Ba2NiMnO6 (space group Fm-3m)
functional: r2SCAN+U
largest local moment: 2.86 Bohr magnetons
magnetization: 0.28 T